Calculated properties

At the HSE06 level, interstitial oxygen in an amorphous Al₂O₃ stack between TaN(001) electrodes (2.9 Å inside the electrode from interface 1, 8.0×10¹³ per cm²) (remark: one site in one model; the defect moves or rebonds away from this site; includes a wider rearrangement of the stack; another form of the defect shifts it differently; only its sign was checked against measurements) shows a shift of the electron barrier (positive if the effective work function rises) of 0.33 eV.

According to r2SCAN+rVV10//rev-vdW-DF2, the reaction TiBr4* + H* → TiBr3* + HBr* on Si-terminated C54-TiSi2(111) (remark: this method puts whole depositions too far uphill) has a reaction energy (each species adsorbed separately) of 1.09 eV.

At the r2SCAN+rVV10//rev-vdW-DF2 level, the reaction Ru(acac)2(CO)2(g) + 2 BH3(g) → Ru(s) + 2 BH2OC(CH3)(CHC(CH3)(O))(g) + 1/4 Hacac(g) + 3/4 CO2(g) (Hacac: acetylacetone (enol), acac: acetylacetonate) (remark: this method missed its lab check, putting depositions too far uphill) shows an electronic reaction energy of -4.44 eV, a reaction free energy with each gas at 1 bar (200 °C) of -4.11 eV, a reaction free energy with each gas at 1 bar (300 °C) of -4.08 eV and a reaction free energy with each gas at 1 bar (400 °C) of -4.06 eV.

At the transition-state theory on rev-vdW-DF2//r2SCAN+rVV10 level, the reaction Me* + H* → CH4 (ligand's removal by adsorbed hydrogen; following CH4 → Me* + H*) on bare Ir(111) facet (1.02 nm² cell) (remark: not checked against measurements) shows a log10 of the rate constant of crossing the barrier in s⁻¹ (100 °C) of 4.8, a log10 of the rate constant of crossing the barrier in s⁻¹ (200 °C) of 6.6, a log10 of the rate constant of crossing the barrier in s⁻¹ (300 °C) of 7.8 and a log10 of the rate constant of crossing the barrier in s⁻¹ (400 °C) of 8.7.

At the B2GP-PLYP-D3(BJ)//ωB97X-D3(BJ) level, gaseous BH3(NHMe2) (name: (dimethylamine)trihydridoboron) (remark: not checked against measurements) shows a vertical ionization energy of 10.31 eV and an adiabatic ionization energy of 8.81 eV.

According to RPBE at r2SCAN's lattice, Si on Y's site in cubic Y2O3 (space group Ia-3) (charge -1, C1 symmetry, local vibrational mode: the 3rd highest of 3) (remark: its lab check passed, but had no case like this) has a harmonic wavenumber of 686 cm-1.

According to ωB97X-D3(BJ), the product complex of the gas-phase ligand exchange Cu(acac)2 + SiH2Cl2 → CuH(acac) + SiHCl2OC(CH3)(CHC(CH3)(O)) (doublet; acac: acetylacetonate) has a Cu-O distance (bond that the reaction breaks) of 3.16 Å, a Cu-O Mayer bond order (bond that the reaction breaks) of 0.00, a Si-H distance (bond that the reaction breaks) of 1.65 Å, a Si-H Mayer bond order (bond that the reaction breaks) of 0.51, a Cu-H distance (bond that the reaction forms) of 1.66 Å and a Cu-H Mayer bond order (bond that the reaction forms) of 0.42.

According to ωB97M-V//ωB97X-D3(BJ), gaseous Mo(PhEt)(CO)2⁻ (anion of: dicarbonyl(ethylbenzene)molybdenum) has a ground-state spin multiplicity of 2.

At the RPBE on rescaled r2SCAN geometries (VASP) level, Ga_Al at the (111) APB in Al₃Sc (space group Pm3̄m) (with a shift of 1/2[1-10], relative to its site in the bulk) (remark: not checked against measurements) shows a site energy (1.1 Å from the fault's middle, beside 8 Al and 4 Sc) of -0.006 eV, a site energy (1.1 Å from the fault's middle, beside 9 Al and 3 Sc) of 0.026 eV and a site energy (3.5 Å from the fault's middle, beside 4 Sc and 8 Al) of -0.028 eV.

At the RPBE//rev-vdW-DF2 level, the reaction Ta((CH3)3CN)(N(CH3)2)3(NH2)* → Ta((CH3)3CN)(HN(CH3)2)(N(CH3)2)2(NH)* on N-terminated ε-TaN(10-11) (remark: this method puts whole depositions too far uphill) shows a reaction energy (each species adsorbed separately) of -0.08 eV.

At the r2SCAN+rVV10 level, a shorted MIM capacitor with a wurtzite Al₀.₆₇Sc₀.₃₃N(0001) dielectric and Pt(111) electrodes (8 cation planes thick, ordered alloy with zigzag chains of the rarer cation, fcc Pt strained to fit the film, abrupt single-domain model, with 2/3 N added for each outermost cation at its top interface, polarized toward the top interface) (remark: the same calculation in HSE06 missed its lab check) shows an electron barrier (interface that the polarization points away from) of 1.81 eV, an electron barrier (interface that the polarization points toward) of 2.22 eV, a hole barrier (interface that the polarization points away from) of 1.49 eV and a hole barrier (interface that the polarization points toward) of 1.08 eV.

According to r²SCAN, a Ga atom (bonded to 4 O; 3.94 Å from the defect) at an O vacancy holding one H (charge -1; as H on metal; the missing O was bonded to 3 Ga; nearest metals Ga at 1.5 Å, Ga at 1.7 Å, Ga at 1.9 Å, Ga at 3.3 Å and Ga at 3.5 Å) in amorphous gallium zinc oxide with an atomic Ga:Zn ratio of 5:1 (remark: not checked against measurements; a learned potential made the glass; metals trap two of the electrons, and in HSE06 such forms are almost never as stable as charge +1; without the cell's charged background, about 0.2 eV higher per unit of positive charge; with the core hole its sign may differ) has an initial-state Ga 1s binding-energy shift (relative to its element's mean in the defect-free film) of -0.53 eV and an initial-state Ga 1s binding-energy shift (relative to the same atom without the defect) of 0.08 eV.